First-principles data

| compound | space group | theory | remark | highest zone-center phonon frequency [cm⁻¹] |
|---|---|---|---|---|
| Li2TlGaTe4 | I-4 | PET-OMat-S (machine-learned potential) | without LO-TO splitting | 311 |
| WNbS2Se2 | P-6m2 | BEEF-vdW | without LO-TO splitting | 398 |